Computed values

Cd5 O1 S4 in I-4m2 by r2SCAN+SOC (remark: The undoped crystal's own electrons and holes change the coefficient by 10 μV/K or more up to 10¹⁸ per cm³ at 900 K, and the second set's often at heavier doping and lower temperature too. Those values hang on the gap, and on giving electrons and holes the same relaxation time. r2SCAN usually makes a gap too narrow. HSE06 gives these bands a gap of 1.72 eV) → n_i(900 K) 4.7e+16 cm^-3